Compound; Space group; Case; Functional; Remark; Result
4H-SiC; P63mc; B on Si's site next to S on C's site, 4H polytype, charge 0, C3v symmetry, atom: the defect's B, with 3 C and 1 S as neighbours; HSE06 at r²SCAN's lattice; -; single-atom (Einstein) wavenumber (stiffest axis, with all other atoms held) 705 cm-1
0.25 ML O(fcc)/Ir(111)-(2×2); -; Nb atom (bonded to 5 Cl, and to O of the surface) of intact adsorbed NbCl5, surface coverage 0.98 nm⁻²; PBEsol ΔSCF on r²SCAN+rVV10 geometries; "its lab check passed, but had no case like this; partly dissociated, with a bond stretched by over 18%; its calibration, in a metal, may not carry over; at best metastable, as a reacted form is lower; a bond of the surface opens; less sure for a transition metal in a compound"; core-level Nb 3d5/2 binding energy (from the Fermi level, calibrated to one measured line) 205.07 eV
gaseous GaCl(OEt); -; name: chloro(ethoxo)gallium; binary-encounter-Bethe (BEB) theory on Hartree-Fock orbitals with an ωB97M-V threshold; this method missed its lab check; peak total electron-impact ionization cross section 12.5 Å²
wurtzite AlN; P63mc; C on N's site next to Ca on Al's site, charge 0, atom: C with 3 Al at 1.94 to 2.00 Å and 1 Ca at 2.22 Å, part of the defect; r2SCAN; -; Bader charge of C (ground state) -1.83 e
CH3 adsorbed on Mo(321) precovered with 1.8 acac per nm²; -; 1.67 nm² cell, acac: acetylacetonate; optB88-vdW//rev-vdW-DF2; "the same calculation in rev-vdW-DF2 missed its lab check on clean surfaces; the layer has a lower arrangement that the search missed; the clean surface's cell may differ in width"; change in adsorption energy from the clean surface (positive if weaker) 0.01 eV
zinc-blende CdTe; F-43m; Os on Cd's site, net spin 1 μB at charge +1 and 2 μB at charge 0; r2SCAN; "the spin is unsure; such barriers missed their lab check, and real ones can be far lower"; "Marcus capture barrier (electron capture at charge +1) 0.05 eV; Marcus capture barrier (hole capture at charge 0) 0.34 eV"
hexagonal lanthana; -; La-site Sb (Sb_La), charge +1, spin 1/2, about C3v symmetry, nucleus: La with 7 O at 2.38 to 2.78 Å, 5.3 Å from the atom with the most spin, mean of 3 alike; DD-PBE0 on HSE06 geometries; this charge is never the stable one; net spin on the atom (in its Voronoi cell) 0.000 electrons
otherwise H-passivated (110) surface of Si; -; gain peak (mostly the Si-H stretch of SiH bonded to three Si) in the infrared difference spectrum (after less before, reacting groups only, field normal to the surface, 20 cm-1 line width) of the step Br* + H* → HBr(g) (at two bonded surface atoms (Ge-Br and Ge-H)), A_cell = 1.3 nm²; r²SCAN+rVV10; the product may have lower forms; harmonic wavenumber 2140 cm-1
quartz-type germania; -; N–Al complex (N_O–Al_Ge), charge +1, spin 1/2, about C1 symmetry, nucleus: Ge with 4 O at 1.71 to 1.77 Å, 4.21 Å from the atom with the most spin; PBEsol on HSE06 geometries; the isotropic part lacks core polarization; "isotropic ⁷³Ge hyperfine coupling a -6.08 MHz; axial ⁷³Ge hyperfine coupling b (A∥ = a + 2b) -0.44 MHz"
hydroxylated monoclinic HfO2(-111), with 2.3 terminal OH and 2.3 bridging OH per nm²; -; Si atom (bonded to 3 H, and to O of the surface) of intact adsorbed SiH3Cl, coverage 0.76 per nm²; r²SCAN+rVV10; "partly dissociated, with a bond stretched by over 18%; at best metastable, as a reacted form is lower"; "shortest bond length Si-H 1.46 Å; longest bond length Si-H 1.55 Å; bond length Si-O (to the surface) 1.69 Å; height above the adsorbate-free surface's top heavy atom 0.6 Å"
thermal ALD of MoSi₂ on Mo/Si-terminated tetragonal MoSi₂(110) from MoCl₅, then SiH₄; -; doses: 10 Pa for 2 s then 100 Pa for 10 s, with 5 s purges; a mean-field microkinetic model on rev-vdW-DF2 (worse than guessing on published processes); "this model missed its lab check; some by-products' volatility is assumed; no growth of MoSi2; that may be false, as this functional puts deposition too far uphill; the amount may depend on the film's assumed reach"; "net Mo growth per cycle (100 °C) 0.00 atoms/nm²; net Si growth per cycle (100 °C) 0.00 atoms/nm²; net Mo growth per cycle (200 °C) 0.00 atoms/nm²; net Si growth per cycle (200 °C) 0.00 atoms/nm²"
Ta(110) with its terrace covered by 0.8 Br per nm²; -; etch step *Ta + *Br → TaBr(g) (the Ta is an adatom, and takes Br from the terrace), A = 1.23 nm² per surface cell; r²SCAN+rVV10; -; "Ta-Br distance at the transition state (a bond that the reaction forms) 3.09 Å; Ta-Br distance at the transition state (a bond that the reaction breaks, shortest of 3) 3.19 Å; Ta-Br distance at the transition state (a bond that the reaction breaks, longest of 3) 5.43 Å; lower bound on the transition state's imaginary frequency 41 cm-1"
In2O3 (Ia-3) with Bi on 1.56% of the In sites (4.8×10²⁰ cm⁻³); -; periodic array of neutral dopants, site beside 6 O, at the undoped r2SCAN lattice, site symmetry -3, no spin-orbit coupling; r2SCAN; "not checked against measurements; another form is close in energy, and other methods may prefer it"; "calculated mean energy of the impurity band in the gap (above the valence band edge) 0.96 eV; calculated bottom of the impurity band in the gap (above the valence band edge) 0.84 eV; calculated top of the impurity band in the gap (above the valence band edge) 0.98 eV; filling of the impurity band in the gap 100 %; share on Bi of the impurity band in the gap 24 %; share on Bi's neighbors of the impurity band in the gap 58 %"
amorphous indium gallium zinc oxide with an atomic ratio of In:Ga:Zn = 5:1:3; -; "O atom (bonded to 1 In and 3 Zn; 3.98 Å from the defect) at interstitial H (charge -1; as a hydroxyl; nearest metals In at 2.5 Å, In at 2.5 Å, Zn at 2.5 Å, In at 2.6 Å and In at 2.7 Å)"; HSE06 on r²SCAN geometries; "such values missed their lab check; a learned potential made the glass; it may ionize in a larger cell; metals trap two of the electrons, and in HSE06 such forms are almost never as stable as charge +1; includes a lasting rearrangement of the glass"; quadrupole coupling C_Q of ¹⁷O 2.16 MHz
rhombohedral LAO; R3̄c; Be hopping between interstitial positions, path: the lowest for long-range travel, charge +2; HSE06; "rough, as the host's stress is far from linear; a rival form or path lies close; not checked against measurements"; "migration volume (positive if pressure raises the barrier) 1.8 Å³; slope of the migration barrier with tensile biaxial strain in the (001) plane -71 meV/%; slope of the migration barrier with tensile strain under uniaxial stress along [100] (minimum over orientations) -231 meV/%; slope of the migration barrier with tensile strain under uniaxial stress along [100] (maximum over orientations) 182 meV/%"
CH₃OH adsorbed on Rh(111) precovered with hexafluoroacetylacetonate at 1.3 per nm²; -; 1.57 nm² cell, hfac: hexafluoroacetylacetonate; optB88-vdW//rev-vdW-DF2; the same calculation in rev-vdW-DF2 missed its lab check on clean surfaces; adsorption energy (negative if bound) -1.23 eV
a 5-layer stack of H-MoTe2 in AbA CaC BcB CaC AbA stacking; -; sites lettered from the bottom, anions in capitals; LDA; "not checked against measurements; the LDA lacks long-range dispersion"; interlayer binding energy (per interface) 13.63 meV/Å²
a-GaZnO (Ga:Zn = 1:2); -; "Ga atom (neighbours O at 1.83, 1.83, 1.87 and 1.89 Å; nearest metal Ga at 2.93 Å; 4.3 Å from the defect) at an O vacancy with one H 2.9 Å away (charge 0; as H on metal; the missing O was bonded to 1 Ga and 3 Zn; the metals nearest to the vacant site are Zn at 1.7 Å, Zn at 1.9 Å, Ga at 3.4 Å, Zn at 3.4 Å and Ga at 3.6 Å)"; LAK on r²SCAN geometries; "not checked against measurements; a learned potential made the glass; the isotropic part lacks core polarization; this form is never the stable one in HSE06"; "isotropic ⁶⁹Ga hyperfine coupling 20.7 MHz; principal ⁶⁹Ga hyperfine value (smallest in size) 20.0 MHz; principal ⁶⁹Ga hyperfine value (middle in size) 20.3 MHz; principal ⁶⁹Ga hyperfine value (largest in size) 21.7 MHz"
t-phase HfO₂ (P42/nmc) with 6.25% Ba (cation-site basis) and 3.12% compensating O vacancies (O-site basis); -; in-plane lattice fixed to the polar phase's (111) plane at +2% biaxial strain, most stable orientation of this phase, one Hf₃₀Ba₂O₆₂ special quasirandom structure; r2SCAN; "not checked against measurements; the tetragonal cell is distorted, and is tetragonal only on average"; "shortest edge of the pseudocubic cell 5.144 Å; middle edge of the pseudocubic cell 5.144 Å; longest edge of the pseudocubic cell 5.288 Å"
a regular Si-Si bond with added NH near the interface of SiO2 on Si(001); -; 0.2 Å into the amorphous SiO2 from interface 2; HISS; "one site in one model; a lower structure may be missing; not checked against measurements"; "passivation reaction energy (negative if exothermic) exchanging atoms with N2 molecules and H2 molecules (Fermi level at mid-gap of Si) -1.23 eV; passivation reaction energy (negative if exothermic) from NH3, releasing H2 (Fermi level at mid-gap of Si) 0.00 eV"
β-Si3N4; P63/m; Zn on Si's site, neutral, 2 unpaired electrons, 1e20 defects/cm³; r²SCAN + T-matrix and Boltzmann transport; "this method missed its lab check; leaves out scattering by the defect's spin or reorientation; may not be converged in the phonon mesh; this method makes the pure crystal's conductivity far too high; the force constants are rough; sensitive to a small gap between the defect's levels"; "lattice thermal conductivity at 300 K (perpendicular to c) 53.9 W/(m K); lattice thermal conductivity at 300 K (along c) 93.9 W/(m K)"
non-crystalline HfF₄; -; reaction Hf* + 4 F* + 4 C2H6(g) → Hf vacancy + Hf(C2H5)4(g) + 4 HF(g) at a top Hf atom (originally bonded to 6 F), A = 1.39 nm² per surface cell; rev-vdW-DF2//r²SCAN+rVV10; "r2SCAN+rVV10 missed its lab check on which materials etch; one site of one small amorphous model"; overall reaction energy per atom removed 12.12 eV
bare GaN (101̄0) substrate; -; C atom (bonded to 2 H and C, and to N of the surface) of intact adsorbed C2H4, surface coverage 1.01 nm⁻²; r²SCAN ΔSCF on r²SCAN+rVV10 geometries; not checked against measurements; "core-level C 1s binding-energy shift (relative to C bonded to 2 H and C in gaseous C2H4) -0.58 eV; initial-state part of the C 1s shift (relative to C bonded to 2 H and C in gaseous C2H4) 1.29 eV; final-state (screening) part of the C 1s shift (relative to C bonded to 2 H and C in gaseous C2H4) -1.87 eV"
oxygen vacancy near the a-SiO₂/β-Ga₂O₃(2̄01) interface; -; 5.1 Å into the amorphous SiO2 from interface 1, total charge 0, reaction: Si-Si + H2O → Si-OH + H-Si; r²SCAN+rVV10; "one path at one site in one model; an end point may not be fully relaxed; the path dips below its end; not checked against measurements"; energy of the final state relative to the neutral site alone and H2O in the gas -1.38 eV
polar orthorhombic (Pca21) ZrO₂ with La on 6.25% of the cation sites and Ta on 6.25% of the cation sites; -; in-plane lattice fixed to the polar phase's (001) plane at +2% biaxial strain, most stable orientation of this phase, one Zr₂₈La₂Ta₂O₆₄ special quasirandom structure; r²SCAN+rVV10; not checked against measurements; "shortest edge of the pseudocubic cell 5.036 Å; middle edge of the pseudocubic cell 5.199 Å; longest edge of the pseudocubic cell 5.396 Å"
amorphous InGaZnO₄ surface model (OH coverage = 6.9 nm⁻²); -; loss peak (mostly the O-H stretch of hydrogen-bonded OH bonded to Al and In) in the infrared difference spectrum (after less before, reacting groups only, field normal to the surface, 20 cm-1 line width) of the step O-AlCl2* + H2O → O-AlCl(OH)* + HCl (earlier: AlCl3 monomer binds at O-H and loses Cl as HCl), A_cell = 1.2 nm²; r²SCAN+rVV10; "not checked against measurements; one small patch, and a learned potential made the glass; noisy force constants; the product may have lower forms"; infrared intensity lost (per cell, as that of one line of the same height) 210 km/mol
saddle point for O migration into the Co/Si-terminated (100) surface of CoSi; -; end states: most stable surface site and most stable subsurface site down to 2.15 Å, moving atom: the most weakly adsorbed of 8 O per cell (10.3 nm⁻²), others remain adsorbed; rev-vdW-DF2; "the highest saddle may be that of a move along the surface; the saddle leads to a state with another adatom moved"; "height of O above the clean surface's top atoms 0.52 Å; distance from O to the nearest Si 1.78 Å; distance from O to the nearest Co 2.02 Å; distance from O to the nearest other O of the layer 2.36 Å; Bader charge of O -1.48 e"
Me-amd elimination, SiI₂N(C(CH₃)(NCH₃))(CH₃)* → Me-amd* + SiI₂*, on Ni/Si-terminated NiSi(010) (b < a < c axis convention); -; Me-amd: N,N'-dimethylacetamidinate; rev-vdW-DF2; -; "N-Si distance in the transition state (breaking bond) 2.83 Å; magnitude of the transition state's imaginary frequency (rigid slab) 122 cm-1; net Bader charge on the adsorbate in the transition state -1.46 e; zero-point correction to the forward barrier -0.06 eV"
PtAl; P213; free-standing 1.22 nm thick (100) film, 10 atomic layers, both faces Al/Pt-terminated and cut 0.92 Å above the next Al/Pt layer, with 4.2 F atoms/nm² adsorbed in an ordered layer on the top face; RPBE on rescaled r²SCAN geometries; -; density of states at the Fermi level (per atom of the conductor) 0.240 states/(eV atom)
amorphous In-Ga oxide (In:Ga = 2:1); -; "O atom (bonded to 3 In and 1 Ga; 2.47 Å from the defect) at an O vacancy holding one H (charge +1; as H on metal; the missing O was bonded to 2 In and 1 Ga; nearest metals Ga at 2.0 Å, In at 2.1 Å, In at 2.2 Å, In at 3.4 Å and In at 3.6 Å)"; HSE06 on r²SCAN geometries; "such values missed their lab check; a learned potential made the glass; includes a lasting rearrangement of the glass"; quadrupole coupling C_Q of ¹⁷O -1.92 MHz
outward hydrogen transport at the (100)-oriented tungsten surface; -; θ_H = 1.2 atoms/nm², lowest minimum 2.15–4.3 Å deep → lowest subsurface minimum ≤ 2.15 Å deep, tunneling excluded; rev-vdW-DF2 + harmonic transition-state theory; this method missed its lab check; "log10 of the rate constant in s⁻¹ (200 °C) 9.8; log10 of the rate constant in s⁻¹ (300 °C) 10.4; log10 of the rate constant in s⁻¹ (400 °C) 10.9"
a single Mg adatom at a B step (with a triangular microfacet) of Ag(111); -; -; r²SCAN+rVV10; this method missed its lab check on metal adatoms; adsorption energy at the step's foot, from the free atom (negative if bound) -2.230 eV